cubic strontium titanium oxide, neutral native oxygen interstitial, simulation box of 40 atoms / GGA-PBEsol / total magnetic moment per cell: 2 μ_B / max. atomic spin moment ms: 0.992 μ_B
rhombohedral ScGa2AlO6 (space group R3, #146), mercury at the aluminum position, 1 out of 4 / GGA-PBE / total magnetic moment per cell: 0.998 μ_B / max. atomic spin moment ms: 0.123 μ_B
skutterudite CoAs3 (space group Im-3), neutral Co interstitial, 32-atom cell / r2SCAN meta-GGA / total magnetic moment per cell: 0.996 μ_B / max. atomic spin moment ms: 0.836 μ_B
monoclinic Cs3La3Si2I4 (space group Cc, #9), neutral silicon monovacancy (site 1 of 2), simulation box of 24 atoms / GGA-PBE / total magnetic moment per cell: 2 μ_B / max. atomic spin moment ms: 0.209 μ_B
orthorhombic KCu2VSe4 (space group Ama2, #40), cobalt at the copper position (site 2 of 2), with 12.5% cobalt / GGA-PBE / total magnetic moment per cell: 1.999 μ_B / max. atomic spin moment ms: 1.629 μ_B
orthorhombic Ta3NbO10 (space group Amm2, #38), arsenic at the oxygen position (site 3 of 6), 1 out of 20 / GGA-PBEsol / total magnetic moment per cell: 1 μ_B / max. atomic spin moment ms: 0.361 μ_B
rhombohedral Ni2HfTiO6 (space group R3, #146), gold at the nickel position (site 1 of 2), 1 out of 8 / GGA-PBEsol / total magnetic moment per cell: 13 μ_B / max. atomic spin moment ms: 1.521 μ_B
monoclinic MgZn4O5 (space group Cm, #8), nitrogen at the oxygen position (site 5 of 5), with 6.67% nitrogen / optB88-vdW+U / total magnetic moment per cell: 1 μ_B / max. atomic spin moment ms: 0.369 μ_B
HfZrSe4 (space group P-3m1), I substituting for Se (site 4 of 4), 1 in 24 / PBE+D3(BJ) (remark: doubtful: the moment doesn't fit the electron count, so bands are partly filled on this k-mesh) / total magnetic moment per cell: 0.504 μ_B / max. atomic spin moment ms: 0.078 μ_B
zinc-blende gallium(III) nitride, neutral native nitrogen interstitial, simulation box of 32 atoms / WC / total magnetic moment per cell: 1 μ_B / max. atomic spin moment ms: 0.386 μ_B
NaNO2 (space group Imm2), F substituting for O, 1 in 16 / r2SCAN meta-GGA / total magnetic moment per cell: 1 μ_B / max. atomic spin moment ms: 0.489 μ_B
rhombohedral In2Ga2PAs3 (space group R3m, #160), silicon at the arsenic position (site 1 of 3), 1 out of 12 / GGA-PBE (remark: doubtful: the moment doesn't fit the electron count, so bands are partly filled on this k-mesh) / total magnetic moment per cell: 0.635 μ_B / max. atomic spin moment ms: 0.078 μ_B